pyrite-type PdSb$_2$(110)/rhombohedral RbHoSe$_2$(10$\bar{1}$4) interface | r2SCAN+rVV10 (remark: this method failed a lab check: work of separation) | interfacial work of separation: 0.726 J/m2
monoclinic Ba$_2$ZnO$_3$(010)/cubic BaSnO$_3$(110) interface, fit 2 | r2SCAN+rVV10 | interfacial work of separation: 0.674 J/m2 | shortest nearest-neighbor distance across the interface: 2.56 Å | interface dipole Δ: -1.97 eV
fcc Au(100)/tetragonal NbPd$_3$(001) interface | r2SCAN+rVV10 | interfacial work of separation: 3.72 J/m2 | shortest nearest-neighbor distance across the interface: 2.67 Å | contact potential difference: 0.359 eV
P63mc InN(11-20) on Pm-3m BaSnO3(100) | r2SCAN+rVV10 | interfacial work of separation: 2.86 J/m2 | shortest nearest-neighbor distance across the interface: 2.07 Å | interface dipole Δ: 1.08 eV
rhombohedral RbSmSe$_2$(10$\bar{1}$4)/2H-AgAlO$_2$(11$\bar{2}$0) interface | r2SCAN+rVV10 | interfacial work of separation: 0.780 J/m2 | shortest nearest-neighbor distance across the interface: 2.14 Å | interface dipole Δ: -0.203 eV
cubic YPd$_3$(111)/trigonal ZrS$_2$(0001) interface | r2SCAN+rVV10 (remark: this method failed a lab check: work of separation) | interfacial work of separation: 1.43 J/m2
monoclinic ScNbO$_4$(010)/hexagonal ZnO(10$\bar{1}$0) interface | r2SCAN+rVV10 | interfacial work of separation: 1.82 J/m2 | shortest nearest-neighbor distance across the interface: 1.98 Å | interface dipole Δ: -0.321 eV
Fm-3m Pt(100) on Pm-3m YMg(100) | r2SCAN+rVV10 | interfacial work of separation: 4.90 J/m2 | shortest nearest-neighbor distance across the interface: 2.60 Å | contact potential difference: 2.78 eV
hexagonal TiB$_2$(0001)/hexagonal CdS(0001)B interface, fit 4 | r2SCAN+rVV10 (remark: this method failed a lab check: work of separation) | interfacial work of separation: 3.90 J/m2
TiAl-terminated antiperovskite-type Ti$_3$AlN(111)/Ag(111) interface | r2SCAN+rVV10 | interfacial work of separation: 2.96 J/m2 | adhesion work (no more than twice the surface energy of the metal): 2.48 J/m2 | contact angle (CA): 0 degrees | interfacial separation: 2.37 Å
rock salt-type BaO(001)/Pb(001) interface | r2SCAN+rVV10 (remark: this method failed a lab check: a work of adhesion's change between two substrates) | interfacial work of separation: 0.540 J/m2 | adhesion work (no more than twice the surface energy of the metal): 0.537 J/m2 | contact angle (CA): 81.3 degrees
cubic CoGa(110)/cubic CaS(100) interface | r2SCAN+rVV10 (remark: this method failed a lab check: work of separation) | interfacial work of separation: 0.747 J/m2